Calculated properties

Crystal & Space group & Functional & Lattice parameter a [angstrom] & c-axis lattice parameter [angstrom] & ρ [g/cc] & Average distance from each atom to its closest neighbor [angstrom] \\
\hline
ZnAlPS & #160 & r2SCAN & 3.843 & 18.75 & 3.228 & 2.317 \\